BaSrGe3 (Cmcm), (001) surface, 8.4 Å film by SG4 → DOS near E_F (about ±0.2 eV) 0.448 states/eV per atom
rhombohedral Y₄Pd₂Ag (R-3m) by BLYP → DOS near E_F (about ±0.2 eV) 0.812 states/eV per atom
hexagonal Au₃Cu₂Zn₃ (10-10) surface (P-62m), slab thickness = 18.1 Å by DFT-HSE06 → DOS near E_F (about ±0.2 eV) 0.257 states/eV per atom
orthorhombic Ca₂AlSi (0 1 0) surface (Amm2), slab thickness = 19.9 Å by DFT-PBEsol → DOS near E_F (about ±0.2 eV) 0.448 states/eV per atom